compound, system, method, mean 2D Young's modulus [N/m]
ordered W0.5Mo0.5Se2, isolated sheet, PBE, 109.7